r²SCAN+rVV10 run on Co₃Ag₂Ru₃ (space group P3m1, No. 156), lattice fixed to that of Co₃Ag₂Cu₃ finished: density of electronic states g(E) within roughly 0.2 eV on either side of the Fermi level = 0.845 states/eV per atom, DOS spin polarization near E_F = -1.71 %, largest local spin magnetic moment μ_spin = 2.027 Bohr magnetons
TPSS run on L12 TiAl3 (space group Pm-3m) finished: density of electronic states g(E) within roughly 0.2 eV on either side of the Fermi level = 0.586 states/eV per atom, avg. Fermi velocity v_F = 5.175 10⁵ m/s
r²SCAN+SOC run on full-Heusler TiCo₂Ge finished: density of electronic states g(E) within roughly 0.2 eV on either side of the Fermi level = 0.207 states/eV per atom, largest local spin magnetic moment μ_spin = 1.175 Bohr magnetons, maximum absolute local orbital moment = 0.028 Bohr magnetons
TM run on MgMoCu₂ (space group P4/mmm, No. 123) finished: density of electronic states g(E) within roughly 0.2 eV on either side of the Fermi level = 0.466 states/eV per atom, avg. Fermi velocity v_F = 5.365 10⁵ m/s
r²SCAN+rVV10 run on Al2B (space group P-3m1), on the lattice of Al2C finished: density of electronic states g(E) within roughly 0.2 eV on either side of the Fermi level = 0.330 states/eV per atom, avg. Fermi velocity v_F = 9.365 10⁵ m/s
AM05 run on BaSrGa4 (space group F-43m) finished: density of electronic states g(E) within roughly 0.2 eV on either side of the Fermi level = 0.563 states/eV per atom
WC run on Al₃Pt (space group Pm3̄m, No. 221) finished: density of electronic states g(E) within roughly 0.2 eV on either side of the Fermi level = 0.437 states/eV per atom, avg. Fermi velocity v_F = 6.778 10⁵ m/s
hybrid DFT (HSE06) run on MnAl (space group Pm3̄m, No. 221), -0.8% (110) biaxial strain finished: density of electronic states g(E) within roughly 0.2 eV on either side of the Fermi level = 0.314 states/eV per atom, DOS spin polarization near E_F = -55.13 %, largest local spin magnetic moment μ_spin = 3.891 Bohr magnetons, ⟨σ_∥⟩ (tension positive) = -2.106 GPa; vs measured: unstrained MnAl (τ, P4/mmm): ordered moment 1.94 μB (for Mn)
DFT (LDA) run on Y2Ag2Ga (space group Cmmm), on the lattice of Y2Cu2Ga finished: density of electronic states g(E) within roughly 0.2 eV on either side of the Fermi level = 0.653 states/eV per atom
hybrid DFT (HSE06) run on IrNiSi₄ (space group R3̄m, No. 166) finished: density of electronic states g(E) within roughly 0.2 eV on either side of the Fermi level = 0.155 states/eV per atom
AM05+SOC run on Co₃Ga (space group Fm3̄m, No. 225) (remark: doubtful: the run may have ended in a false, metastable or unconverged electronic or spin state) finished: density of electronic states g(E) within roughly 0.2 eV on either side of the Fermi level = 2.782 states/eV per atom, largest local spin magnetic moment μ_spin = 0.791 Bohr magnetons, maximum absolute local orbital moment = 0.078 Bohr magnetons
optB88-vdW run on fluorite-type PtSn₂, (111)-plane biaxial strain: +2%, cell clamped out of plane finished: density of electronic states g(E) within roughly 0.2 eV on either side of the Fermi level = 0.422 states/eV per atom, avg. Fermi velocity v_F = 8.487 10⁵ m/s, total energy per atom referenced to zero strain = 10.01 meV per atom, ⟨σ_∥⟩ (tension positive) = 3.010 GPa